1. Sc3RuAl3Sn2 [P-62m], (10-10) surface, 12.0 Å film: GGA-PBEsol electron work function 3.61 eV
2. (001)-oriented tetragonal intermetallic MnPd4 surface [I4/m, no. 87], thickness t = 3.9 Å: vdW-DF-C09 (remark: not the ground state; doubtful) electron work function 4.95 eV
3. (100)-oriented tetragonal intermetallic Mg2Zn2Al surface [P4/mbm, no. 127], thickness t = 6.6 Å: DFT-LDA electron work function 3.92 eV
4. monoclinic scandium hafnium niobium nitride (Sc3Hf2NbN6) [C2/m, no. 12], (010) surface, thickness t = 4.7 Å: r²SCAN electron work function 2.94 eV
5. WReSSe3 [Pmn21], sheet, 2 layers: r2SCAN+rVV10+SOC (remark: doubtful: the cells may differ in a second way, such as a distortion that only some of them made, so their differences needn't come from the stated change) electron work function 4.42 eV
6. (100)-oriented orthorhombic intermetallic Co2NiAgAl4 surface [Cmmm, no. 65], thickness t = 6.0 Å: HSE electron work function 3.83 eV
7. rhombohedral yttrium palladium boride (Y2Pd6B) [R-3m, no. 166], (0001) surface, thickness t = 9.3 Å: DFT-LDA electron work function 4.63 eV
8. (100)-oriented tetragonal In4SbSe3 surface [I4/mmm, no. 139], thickness t = 14.7 Å: DFT-LDA electron work function 4.47 eV
9. trigonal yttrium indium selenide (YInSe3) [P3m1, no. 156], ultrathin sheet, N = 3 layers: DFT-LDA (remark: doubtful) electron work function 6.92 eV
10. (101)-oriented tetragonal intermetallic ScZr2Zn3 surface [P4/mmm, no. 123], thickness t = 12.4 Å: r²SCAN electron work function 3.58 eV
11. (10-10)-oriented rhombohedral intermetallic Ru5Rh surface [R32, no. 155], thickness t = 4.0 Å: GGA-PBEsol electron work function 4.55 eV
12. (110)-oriented tetragonal intermetallic Pt5Cu4 surface [I4/mmm, no. 139], thickness t = 11.4 Å: HSE electron work function 5.41 eV
13. (11-20)-oriented rhombohedral intermetallic Cu7Al surface [R-3m, no. 166], thickness t = 5.2 Å: DFT-LDA electron work function 4.58 eV
14. Mg7Sn [I4/mmm], (100) surface, 11.2 Å film: r²SCAN electron work function 3.82 eV
15. (010)-oriented monoclinic intermetallic Ti2WCu4Al surface [P2_1/m, no. 11], thickness t = 5.0 Å: HSE electron work function 3.72 eV
16. (110)-oriented cubic intermetallic Sc2IrCo surface [Fm-3m, no. 225], thickness t = 4.4 Å: HSE (remark: doubtful) electron work function 3.30 eV
17. (10-11)-oriented rhombohedral intermetallic Nb3W2Mo2 surface [R-3m, no. 166], thickness t = 3.8 Å: r²SCAN electron work function 4.05 eV
18. (100)-oriented tetragonal Ru2LaSi2N surface [I4/mmm, no. 139], thickness t = 10.2 Å: r²SCAN electron work function 4.25 eV
19. orthorhombic titanium germanide (Ti5Ge) [Cmmm, no. 65], (010) surface, thickness t = 19.1 Å: HSE electron work function 4.58 eV
20. Sc4C2F [R-3m], (11-20) surface, 8.2 Å film: BEEF-vdW electron work function 3.24 eV
21. rhombohedral molybdenum cobalt nickel silicide (Mo2CoNiSi2) [R3m, no. 160], (11-20) surface, thickness t = 3.9 Å: r²SCAN electron work function 4.70 eV
22. (100)-oriented triclinic intermetallic Sn2HgBi2 surface [P-1, no. 2], thickness t = 4.4 Å: HSE electron work function 4.12 eV
23. TiMoTaC3 [C2/m], (010) surface, 13.9 Å film: MS-PBEl electron work function 3.88 eV
24. HfVGa, (100) film, about 9 Å thick (on the ordered crystal's own axes): HSE12s electron work function 3.85 eV